near-interface Si dangling bond with two C and one N back-bonds at nitrided SiO2 on 4H-SiC(11-20), 0.7 Å into the 4H-SiC from interface 1 | HSE06 (remark: one site in one model; this method failed its lab check) | transition level above valence band of amorphous SiO2 (0/-1): 5.30 eV | transition level below conduction band of amorphous SiO2 (0/-1): 2.18 eV